| compound | symmetry | functional | net spin moment [μ_B/atom] |
|---|---|---|---|
| Ge5C2F2 | P-3m1 | r2SCAN+rVV10 | 0.00 |